Simulation summary

monoclinic ordered Na0.5Li0.5BaBr3 (P2_1/c) by r²SCAN+rVV10 => effective electron mass at 5° to the ab-plane normal 0.36 mₑ, me* perpendicular to that axis 0.35 mₑ
monoclinic HoP5O14 (C2/c) by r2SCAN => electron m* at 3° relative to the c axis 0.61 mₑ, me* perpendicular to that axis 0.53 mₑ
monoclinic CaTa2O(P4O13)(P2O7) (C2/m) by r2SCAN => electron effective mass along [010] 0.53 mₑ, electron effective mass along [100] 45 mₑ
orthorhombic Ba5As2OS (Cmc2_1) by r²SCAN+rVV10 => electron effective mass along [100] 0.23 mₑ, electron effective mass along [001] 0.31 mₑ, electron effective mass along [010] 2.7 mₑ
monoclinic Tl2YUS4 (P2/m) by r²SCAN+rVV10 => effective electron mass at 18° to the ab-plane normal 0.75 mₑ, electron effective mass along [010] 1.5 mₑ, electron effective mass at 18° from the a axis 1.8 mₑ
rhombohedral PbCd(CO3)2 (R-3) by r2SCAN => effective mass of conduction electrons within the a–b plane 0.50 mₑ, electron effective mass along [001] 1.4 mₑ
Sr2CuZn2P3 (P63/mmc) by r2SCAN => effective mass of conduction electrons within the a–b plane 0.70 mₑ, electron effective mass along [001] 0.40 mₑ
Ca2La8Cr5Ti5O30 (P-1) by r²SCAN+U => electron effective mass at 13° from the a axis 1.3 mₑ, effective electron mass at 14° to the b* axis 2.0 mₑ
Na2CrHf2S6 (C2/m) by r2SCAN => electron effective mass along [010] 0.82 mₑ, conduction-band effective mass along the bc-plane normal 1.3 mₑ, electron effective mass along [001] 4.3 mₑ
monoclinic MnV2O6 (C2/c) by r²SCAN+U => electron m* at 10° relative to [10−1] 2.8 mₑ, electron m* at 22° relative to [101] 6.3 mₑ, electron effective mass along [010] 10 mₑ
monoclinic CaSbF5 (Cc) by r2SCAN => electron effective mass along [010] 0.84 mₑ, electron m* at 7° relative to the c axis 1.1 mₑ, effective mass of electrons at an angle of 7° to the normal of the (100) plane 1.6 mₑ
wurtzite BAs (P6_3mc) by r2SCAN => effective mass of conduction electrons within the a–b plane 0.23 mₑ, electron effective mass along [001] 1.2 mₑ
orthorhombic C7H6CuN4 (Cmcm) by r²SCAN+rVV10 => electron effective mass along [001] 19 mₑ
orthorhombic C8H12CoN2O4S (Pmc2_1) by r²SCAN+rVV10 => electron effective mass along [010] 16 mₑ, electron effective mass along [001] 40 mₑ
AgZn2WO6 (P1) by r2SCAN => electron effective mass me* (8° off the b-axis) 6.0 mₑ, electron effective mass at 8° from the a axis 7.6 mₑ
monoclinic Li2CoO3 (C2/m) by r²SCAN+U => electron effective mass along [010] 4.4 mₑ, electron m* at 12° relative to [101] 9.7 mₑ, electron m* at 11° relative to [10−1] 16 mₑ
hexagonal AcCl3 (P6_3/m) by r²SCAN+rVV10 => effective mass of conduction electrons within the a–b plane 0.79 mₑ, electron effective mass along [001] 1.1 mₑ
trigonal Cs3SrCd2Cl9 (P-3m1) by r²SCAN+rVV10 => effective mass of conduction electrons within the a–b plane 0.35 mₑ, electron effective mass along [001] 0.54 mₑ
monoclinic Ag2As2O7 (C2/m) by r2SCAN => electron effective mass along [010] 0.52 mₑ, effective mass of electrons at an angle of 3° to the normal of the (100) plane 5.2 mₑ, electron m* at 3° relative to the c axis 9.6 mₑ
monoclinic Li7Fe5O12 (C2) by r²SCAN+U => electron effective mass along [010] 3.4 mₑ, effective electron mass at 2° to the ab-plane normal 14 mₑ
tetragonal Rb2CuAuH6 (I4/mmm) by r2SCAN => effective mass of conduction electrons within the a–b plane 0.44 mₑ, electron effective mass along [001] 3.6 mₑ
tetragonal Ca3MgO4 (P4/mmm) by r2SCAN => effective mass of conduction electrons within the a–b plane 0.45 mₑ, electron effective mass along [001] 12 mₑ
orthorhombic CuP4S3Br (Cmce) by r²SCAN+rVV10 => electron effective mass along [001] 1.2 mₑ, electron effective mass along [100] 1.4 mₑ, electron effective mass along [010] 3.5 mₑ
triclinic C18H16MnN5O4 (P-1) by r²SCAN+rVV10 => electron effective mass me* (3° off the b-axis) 10 mₑ
tetragonal MgMn2O4 (I4_1/a) by r²SCAN+U => effective mass of conduction electrons within the a–b plane 1.6 mₑ, electron effective mass along [001] 1.8 mₑ
triclinic C4H6CdO6 (P-1) by r²SCAN+rVV10 => electron effective mass along [100] 2.0 mₑ, effective electron mass at 15° to the ab-plane normal 33 mₑ
monoclinic CuNi(SO4)2 (P2_1/c) by r²SCAN+U => electron effective mass along [001] 5.5 mₑ, electron effective mass along [010] 12 mₑ
orthorhombic LiB13C2 (Imma) by r2SCAN => electron effective mass along [010] 0.67 mₑ, electron effective mass along [100] 0.75 mₑ, electron effective mass along [001] 2.4 mₑ
CaCuHg2F8 (P-1) by r2SCAN => electron m* at 15° relative to [1−10] 0.60 mₑ, electron m* at 15° relative to [111] 1.1 mₑ, electron m* at 7° relative to [11−1] 1.6 mₑ
monoclinic V2O5 (C2/m) by r2SCAN => electron effective mass along [010] 1.4 mₑ, effective mass of electrons at an angle of 8° to the normal of the (100) plane 3.5 mₑ, electron m* at 8° relative to the c axis 12 mₑ
K3Ca2IrO6 (C2/m) by r2SCAN => electron effective mass along [100] 3.3 mₑ, electron effective mass along [010] 31 mₑ
hexagonal Al3BC3 (P6_3/mmc) by r2SCAN => effective mass of conduction electrons within the a–b plane 0.67 mₑ, electron effective mass along [001] 0.74 mₑ